Q: What does r2SCAN+rVV10 shifted to the HSE06 gap give for NH4In(C2O4)2·2H2O (space group #180)?
A: The refractive index at 589 nm (across c) is 1.56 and the refractive index at 589 nm (along c) is 1.51.

Q: What does r2SCAN+U shifted to the HSE06 gap give for MnFe3P4O16 (space group #6)?
A: The refractive index at 589 nm (at 21° from a) is 1.87, the refractive index at 589 nm (along b) is 1.90 and the refractive index at 589 nm (at 22° from c) is 1.96.

Task: estimate the r2SCAN+rVV10 shifted to the HSE06 gap result for Ce2Cs2Se5 (space group #64).
Answer: refractive index at 589 nm (along a) 2.90, refractive index at 589 nm (along b) 2.63 and refractive index at 589 nm (along c) 2.64

Q: What does r2SCAN shifted to the HSE06 gap give for TiAlCa2Si2O9F (space group #2)?
A: The refractive index at 589 nm (at 42° from c) is 1.79, the refractive index at 589 nm (at 48° from a) is 1.80 and the refractive index at 589 nm (at 3° from b) is 1.89.

Task: estimate the r2SCAN+rVV10 shifted to the HSE06 gap result for C11H11NO3S (space group P-1).
Answer: refractive index at 589 nm (at 17° from b) 1.59, refractive index at 589 nm (at 35° from a) 1.89 and refractive index at 589 nm (at 25° from c) 2.04

Task: estimate the r2SCAN+U+rVV10 shifted to the HSE06 gap result for VSrTl2Cl6 (space group #148).
Answer: refractive index at 589 nm (across c) 1.93 and refractive index at 589 nm (along c) 1.91

Q: What does r2SCAN+rVV10 shifted to the HSE06 gap give for Cd2Tl3I7 (space group #55)?
A: The refractive index at 589 nm (along a) is 2.46, the refractive index at 589 nm (along b) is 2.50 and the refractive index at 589 nm (along c) is 2.47.

Q: What does r2SCAN shifted to the HSE06 gap+SOC give for SrRbCsI4 (space group #107)?
A: The refractive index at 589 nm (across c) is 1.78 and the refractive index at 589 nm (along c) is 1.79.

Q: What does r2SCAN+rVV10 shifted to the HSE06 gap give for C16H19ClO2S (space group #2)?
A: The refractive index at 589 nm (at 40° from c) is 1.60, the refractive index at 589 nm (at 11° from b) is 1.81 and the refractive index at 589 nm (at 36° from a) is 1.91.

Task: estimate the r2SCAN shifted to the HSE06 gap result for rubidium metaarsenite (RbAsO2) (space group #57).
Answer: refractive index at 589 nm (along a) 1.70, refractive index at 589 nm (along b) 1.83 and refractive index at 589 nm (along c) 1.81

Q: What does r2SCAN+U+rVV10 shifted to the HSE06 gap give for TiGa2InBr6 (space group #2)?
A: The refractive index at 589 nm (at 38° from a) is 2.58, the refractive index at 589 nm (at 51° from b) is 3.26 and the refractive index at 589 nm (at 19° from c) is 2.98.

Task: estimate the r2SCAN+U+rVV10 shifted to the HSE06 gap result for Mn2BiNaCl8 (space group #10).
Answer: refractive index at 589 nm (at 43° from a) 1.99, refractive index at 589 nm (along b) 2.01 and refractive index at 589 nm (at 44° from c) 2.02

Q: What does r2SCAN+U shifted to the HSE06 gap give for BaNiPdO4 (space group Imma)?
A: The refractive index at 589 nm (along a) is 2.44, the refractive index at 589 nm (along b) is 2.66 and the refractive index at 589 nm (along c) is 2.72.

Task: estimate the r2SCAN shifted to the HSE06 gap result for AlRbSiO4 (space group #173).
Answer: refractive index at 589 nm (across c) 1.55 and refractive index at 589 nm (along c) 1.54
Experimentally, it has a refractive index of 1.53 (hexagonal, nepheline type, at 589 nm, in the basal plane) and a refractive index of 1.526 (hexagonal, nepheline type, at 589 nm, along c).

Q: What does r2SCAN shifted to the HSE06 gap+SOC give for Bi2OF4 (space group C2/c)?
A: The refractive index at 589 nm (along b) is 2.03, the refractive index at 589 nm (at 3° from a) is 2.03 and the refractive index at 589 nm (nearly perpendicular to the ab plane) is 2.08.

Task: estimate the r2SCAN shifted to the HSE06 gap+SOC result for CaPbSe2 (space group P4/mmm).
Answer: refractive index at 589 nm (across c) 3.81 and refractive index at 589 nm (along c) 3.96

Q: What does r2SCAN+rVV10 shifted to the HSE06 gap give for Tl2Li2Se3S (space group #5)?
A: The refractive index at 589 nm (at 6° from a) is 3.04, the refractive index at 589 nm (along b) is 3.09 and the refractive index at 589 nm (nearly perpendicular to the ab plane) is 3.13.

Task: estimate the r2SCAN shifted to the HSE06 gap result for CmVS3 (space group #62).
Answer: refractive index at 589 nm (along a) 2.75, refractive index at 589 nm (along b) 3.47 and refractive index at 589 nm (along c) 3.65

Q: What does r2SCAN+U shifted to the HSE06 gap give for Na3CoAsO7C (space group #4)?
A: The refractive index at 589 nm (along b) is 1.63, the refractive index at 589 nm (at 4° from a) is 1.67 and the refractive index at 589 nm (nearly perpendicular to the ab plane) is 1.71.

Task: estimate the r2SCAN+rVV10 shifted to the HSE06 gap result for ZrP2S6 (space group Fdd2).
Answer: refractive index at 589 nm (along a) 2.36, refractive index at 589 nm (along b) 2.47 and refractive index at 589 nm (along c) 2.64

Task: estimate the r2SCAN shifted to the HSE06 gap result for PuAc2Rb3O6 (space group #12).
Answer: refractive index at 589 nm (nearly perpendicular to the ab plane) 1.88, refractive index at 589 nm (nearly perpendicular to the ac plane) 1.99 and refractive index at 589 nm (at 7° from a) 2.01

Task: estimate the r2SCAN shifted to the HSE06 gap result for IrSrCsH6 (space group #149).
Answer: refractive index at 589 nm (across c) 1.83 and refractive index at 589 nm (along c) 1.81

Task: estimate the r2SCAN+rVV10 shifted to the HSE06 gap result for Ca3BiP (space group Pnma).
Answer: refractive index at 589 nm (along a) 4.07, refractive index at 589 nm (along b) 3.97 and refractive index at 589 nm (along c) 3.92

Q: What does r2SCAN+U+rVV10 shifted to the HSE06 gap give for VMgCsI6 (space group #5)?
A: The refractive index at 589 nm (perpendicular to the bc plane) is 1.78, the refractive index at 589 nm (along c) is 2.08 and the refractive index at 589 nm (along b) is 2.36.

Task: estimate the r2SCAN shifted to the HSE06 gap result for VScMgS4 (space group #74).
Answer: refractive index at 589 nm (along a) 2.72, refractive index at 589 nm (along b) 2.64 and refractive index at 589 nm (along c) 2.85

Q: What does r2SCAN+rVV10 shifted to the HSE06 gap give for Mg2SrBr6 (space group #162)?
A: The refractive index at 589 nm (across c) is 1.84 and the refractive index at 589 nm (along c) is 1.83.

Task: estimate the r2SCAN shifted to the HSE06 gap result for Na2LaIrH8 (space group P-3m1).
Answer: refractive index at 589 nm (across c) 2.29 and refractive index at 589 nm (along c) 2.35

Task: estimate the r2SCAN+rVV10 shifted to the HSE06 gap result for C18H8O2S2 (space group #14).
Answer: refractive index at 589 nm (at 29° from c) 1.96, refractive index at 589 nm (along b) 2.29 and refractive index at 589 nm (at 37° from a) 3.52

Q: What does r2SCAN shifted to the HSE06 gap give for CaBa2F8 (space group #8)?
A: The refractive index at 589 nm (at 56° from c) is 1.51, the refractive index at 589 nm (along b) is 1.59 and the refractive index at 589 nm (at 25° from a) is 2.13.

Task: estimate the r2SCAN+rVV10 shifted to the HSE06 gap result for GaCrSe3 (space group P21/m).
Answer: refractive index at 589 nm (at 26° from c) 3.28, refractive index at 589 nm (at 33° from a) 3.61 and refractive index at 589 nm (along b) 3.64

Task: estimate the r2SCAN shifted to the HSE06 gap result for TcLi2Na3O6 (space group #12).
Answer: refractive index at 589 nm (nearly perpendicular to the ab plane) 2.48, refractive index at 589 nm (along b) 2.61 and refractive index at 589 nm (at 9° from a) 2.63

Task: estimate the r2SCAN+U shifted to the HSE06 gap result for Cr2FeFrO8 (space group #147).
Answer: refractive index at 589 nm (across c) 2.17 and refractive index at 589 nm (along c) 2.15